DFT results

## orthorhombic HfSn2 (Cmcm, No. 63)
DFT-PBEsol results
calculated energy gap: 0.00 eV